Computed values

InAl2P3 (space group No. 156) by HSE06@PBE → computed band gap 2.01 eV
Zr3Si3N8 (space group No. 146), -3% biaxial strain in the (0001) plane by DFT (PBE) → orientationally averaged effective hole mass (harmonic average) 1.677 m₀
Ga2TiO5 (space group No. 15), +0.8% uniaxial strain along [010] by PBE0 → computed band gap 4.69 eV
InGa7Se7S (space group No. 156), +1.5% shear strain between [1-100] and [0001] by PBE+D3(BJ) → computed Eg^dir 0.763 eV
ordered Ge0.75Sn0.25 (space group No. 156) by DFT (PBE) → atomic volume 26.9 A^3/atom
ordered Sc0.75Al0.25N (space group No. 12), -1.6% biaxial strain in the (001) plane by DFT-LDA → energy difference ΔE with respect to the unstrained lattice 8.545 meV per atom, direction-averaged in-plane stress σip (positive for tension) -8.634 GPa
CoNiF4 (space group Cmmm) by DFT (PBEsol) → largest local spin magnetic moment μ_spin 2.604 μB
ordered InP0.6As0.4 (space group No. 8), -1.5% uniaxial strain along [001] by DFT (PBE) → energy difference ΔE with respect to the unstrained lattice 1.756 meV per atom, stress along the uniaxial loading direction (positive for tension) -1.365 GPa
HfSi5N8 (space group No. 82), +1.6% uniaxial strain along [001] by PBE0@PBE → computed Eg^dir 5.513 eV
HfTa2Nb2C5 (space group No. 166), -3% biaxial strain in the (0001) plane by DFT (PBE) → a 3.095 angstrom, unit-cell parameter c 39.87 angstrom, density 11.84 g cm⁻³, mean nearest-neighbour distance 2.217 angstrom, shortest Hf–X distance (X in the first shell) 2.266 angstrom, distance from Hf to its farthest first-shell neighbor 2.266 angstrom
PtNi3Ge2Si2 (space group No. 99) by rVV10 (remark: doubtful: it includes the strain energy of another functional's geometry) → ΔEf -0.24 eV per atom
Cd2MnZnTe4 (space group No. 8) by DFT (PBE) (remark: doubtful: it includes the strain energy of another functional's geometry) → ΔEf -0.35 eV per atom
AlCl3, 2D sheet by HSE06@PBE → computed Eg^dir 7.118 eV
HfZr3Mo2N6 (space group P-3m1), -1% biaxial strain in the (11-20) plane by DFT (PBEsol) → electronic density of states near the Fermi level (within about 0.4 eV) 0.418 states/eV per atom, energy difference ΔE with respect to the unstrained lattice 4.445 meV per atom, direction-averaged in-plane stress σip (positive for tension) -6.083 GPa
Li2FeO3 (space group No. 12), +2% biaxial strain in the (001) plane, other dimensions held by vdW-DF → net magnetization 0.33 μB per atom
Hf3Nb4C3N4 (space group Cm), -0.5% uniaxial strain along [010] by r2SCAN meta-GGA → electronic density of states near the Fermi level (within about 0.4 eV) 0.312 states/eV per atom, energy difference ΔE with respect to the unstrained lattice 0.456 meV per atom, stress along the uniaxial loading direction (positive for tension) -2.330 GPa
SrTiO3 (space group No. 38), -2% biaxial strain in the (010) plane by DFT (PBE) → distance from Sr to its farthest first-shell neighbor 2.845 angstrom, out-of-plane strain normal to (010) 1.121 %
Ta2Ru3Co3 (space group No. 47), +2.25% shear strain between [010] and [100] by DFT (PBE) → computed band gap 0.00 eV
AlTaO4 (space group No. 12), -3.6% biaxial strain in the (001) plane by PBE0@PBE → computed Eg^dir 7.061 eV
ZrMoS4 (space group No. 10) by revPBE → electronic density of states near the Fermi level (within about 0.2 eV) 0.612 states/eV per atom
Bi4AsTe4I (space group No. 12) by PBE+D3 → atomic volume 34.1 A^3/atom
Hf3Zr3Al2N2 (space group Amm2) by PET-OMat-S (machine-learned potential) → atomic volume 17.2 A^3/atom
Ba2RuSnO6 (space group P4/mmm) by DFT (PBE) (remark: not the ground state) → density 6.991 g cm⁻³, mean nearest-neighbour distance 2.214 angstrom, a 4.100 angstrom, unit-cell parameter c 8.342 angstrom, average distance from the Ru site to its 6 nearest neighbors 2.048 angstrom
Li3Ge (space group No. 225), on the lattice of Li3Pb by DFT (PBEsol) → elastic stiffness coefficient c44 26.93 GPa
CoCd2Ga2 (space group No. 141) by DFT (PBE) → computed E_CBM − E_VBM over the mesh k-points only (may exceed the true Eg, taken as 0 if below 0.1 eV) 0.00 eV
SrPbHf2Se6 (space group No. 38) by DFT (PBEsol) → atomic volume 26.4 A^3/atom
CuIn2GeO6 (space group P-6m2) by r2SCAN meta-GGA → electronic density of states near the Fermi level (within about 0.2 eV) 0.080 states/eV per atom, spin polarisation of the electronic states near the Fermi level -48.28 %, largest local spin magnetic moment μ_spin 0.734 μB
NbMoCo6 (space group No. 187) by r2SCAN meta-GGA → electronic density of states near the Fermi level (within about 0.2 eV) 0.509 states/eV per atom, spin polarisation of the electronic states near the Fermi level -18.33 %, largest local spin magnetic moment μ_spin 0.776 μB
Hf2ZrTiN4 (space group No. 10), +1% biaxial strain in the (100) plane by DFT (PBEsol) → atomic volume 11.2 A^3/atom
CrNbS4 (space group Cmmm) by DFT (PBEsol) → net magnetization 0.41 μB per atom
rock-salt ZnO by DFT-LDA → relative energy vs. the P42/mnm polymorph -52.28 meV per atom
Sr3MgNb2O9 (space group No. 164) by WC → average electron effective mass 0.66 m₀